Calculated properties

HSE06 on r2SCAN+rVV10 geometries predicts that a freestanding Hf$_{0.5}$Zr$_{0.5}$O$_2$ membrane with (010) faces and 6 cation layers, derived from the polar oIII polymorph (Pca2_1) (both faces modified, each with 1 × (2 F replacing one O) per 27 Å² cell, Hf and Zr occupying alternate planes, polar along c) (remark: not checked against measurements; the bare film is only metastable) has an energy change from the bare film (per O replaced by 2 F, taking up HF and giving off H2O, negative if favorable) of -2.466 eV and a change in ionisation energy from the bare film (from the bulk band edge, mean of both faces) of 1.27 eV.

PBEsol on r2SCAN+rVV10 geometries predicts that a freestanding ZrO$_2$ membrane with (101) faces and 8 cation layers, derived from the polar oIII polymorph (Pca2_1) (polar c axis, 1×2 supercell, 3 OH⁻ adsorbed on the positive surface and as many H⁺ on the negative surface per 74 Å² cell) (remark: not checked against measurements; includes the effect of the field from its faces' net charge; the bare film is only metastable) has an energy change from the bare film (per pair of charges put on the faces, taking up H2O, negative if favorable) of -2.378 eV.

one-shot HSE06 on r2SCAN+rVV10 orbitals and geometries gives a free-standing (001) film of 6 cation layers cut from tetragonal (P42/nmc) HfO2 (indexed on a 3.6 × 3.6 × 5.2 Å cell, with 1 HCl taken up on each face per 25 Å² cell) (remark: not checked against measurements; the film left that phase as it relaxed, and what it became depends on the search; the bare film is only metastable) an energy change from the bare film (per HCl taken up, negative if favorable) of -2.030 eV.